Simulation summary

r2SCAN+rVV10 run on Y3Pd2 in P4/mbm finished: mean atomic volume = 23.8 Å³ per atom
r2SCAN meta-GGA run on Sc2Si in Pnma finished: crystal density = 3.19 g/cm3, E_compound − E_competing phases = 58 meV atom⁻¹, cohesion energy = 4.90 eV per atom, Fermi-level density of states = 0.45 per eV per atom